{"compound": "substitutional Cu on the Ta site in amorphous TaB2", "system": "average over sites", "method": "RPBE on r²SCAN geometries", "remark": "not checked against measurements; a learned potential made the glass; some hops end in hardly any well; some hops differ from the host atom's; sites were chosen for an easy hop of the host's atom", "vacancy-hop activation energy relative to Ta self-diffusion (migration barrier difference minus binding energy) [eV]": -1.45}
{"compound": "substitutional In on the Ta site in amorphous Ru50Ta50", "system": "average over sites", "method": "r²SCAN", "remark": "this method missed its lab check; a learned potential made the glass; only 2 sites gave a value; sites were chosen for an easy hop of the host's atom", "vacancy-hop activation energy relative to Ta self-diffusion (migration barrier difference minus binding energy) [eV]": -0.69}
{"compound": "Ge on Ta's site in amorphous TaN", "system": "mean over sites", "method": "r²SCAN", "remark": "not checked against measurements; a learned potential made the glass; some hops don't start from their lowest state; some hops end in hardly any well; the glass settled further at some sites; some hops differ from the host atom's; sites were chosen for an easy hop of the host's atom", "vacancy-hop activation energy relative to Ta self-diffusion (migration barrier difference minus binding energy) [eV]": -1.16}
{"compound": "substitutional B on the Ta site in amorphous Ru50Ta50", "system": "average over sites", "method": "r²SCAN", "remark": "this method missed its lab check; a learned potential made the glass; some hops differ from the host atom's; only 1 site gave a value; sites were chosen for an easy hop of the host's atom", "vacancy-hop activation energy relative to Ta self-diffusion (migration barrier difference minus binding energy) [eV]": -0.65}
{"compound": "substitutional Mo on the Ta site in amorphous Ni50Ta50", "system": "average over sites", "method": "PBEsol on r²SCAN geometries", "remark": "the same calculation in r2SCAN missed its lab check; a learned potential made the glass; only 2 sites gave a value; sites were chosen for an easy hop of the host's atom", "vacancy-hop activation energy relative to Ta self-diffusion (migration barrier difference minus binding energy) [eV]": 0.60}
{"compound": "substitutional Cu on the Ta site in amorphous Ni50Ta50", "system": "average over sites", "method": "PBEsol on r²SCAN geometries", "remark": "the same calculation in r2SCAN missed its lab check; a learned potential made the glass; only 2 sites gave a value; sites were chosen for an easy hop of the host's atom", "vacancy-hop activation energy relative to Ta self-diffusion (migration barrier difference minus binding energy) [eV]": 0.55}
{"compound": "Si on Ta's site in amorphous Cu50Ta50", "system": "mean over sites", "method": "RPBE on r²SCAN geometries", "remark": "the same calculation in r2SCAN missed its lab check; a learned potential made the glass; only 1 site gave a value; sites were chosen for an easy hop of the host's atom", "vacancy-hop activation energy relative to Ta self-diffusion (migration barrier difference minus binding energy) [eV]": 0.18}
{"compound": "Ir on Ta's site in amorphous Ir45Ta55", "system": "mean over sites", "method": "PBEsol on r²SCAN geometries", "remark": "the same calculation in r2SCAN missed its lab check; a learned potential made the glass; only 2 sites gave a value; sites were chosen for an easy hop of the host's atom", "vacancy-hop activation energy relative to Ta self-diffusion (migration barrier difference minus binding energy) [eV]": 1.07}
{"compound": "substitutional Ir on the Ta site in amorphous Ru50Ta50", "system": "average over sites", "method": "PBEsol on r²SCAN geometries", "remark": "the same calculation in r2SCAN missed its lab check; a learned potential made the glass; only 1 site gave a value; sites were chosen for an easy hop of the host's atom", "vacancy-hop activation energy relative to Ta self-diffusion (migration barrier difference minus binding energy) [eV]": 0.43}
{"compound": "substitutional Sn on the Ta site in amorphous Cu50Ta50", "system": "average over sites", "method": "RPBE on r²SCAN geometries", "remark": "the same calculation in r2SCAN missed its lab check; a learned potential made the glass; only 2 sites gave a value; sites were chosen for an easy hop of the host's atom", "vacancy-hop activation energy relative to Ta self-diffusion (migration barrier difference minus binding energy) [eV]": -0.53}
{"compound": "substitutional Au on the Ta site in amorphous Ta4N5", "system": "average over sites", "method": "RPBE on r²SCAN geometries", "remark": "not checked against measurements; a learned potential made the glass; some hops differ from the host atom's; only 1 site gave a value; sites were chosen for an easy hop of the host's atom", "vacancy-hop activation energy relative to Ta self-diffusion (migration barrier difference minus binding energy) [eV]": 0.65}
{"compound": "substitutional Y on the Ta site in amorphous Ru50Ta50", "system": "average over sites", "method": "RPBE on r²SCAN geometries", "remark": "the same calculation in r2SCAN missed its lab check; a learned potential made the glass; only 1 site gave a value; sites were chosen for an easy hop of the host's atom", "vacancy-hop activation energy relative to Ta self-diffusion (migration barrier difference minus binding energy) [eV]": -1.06}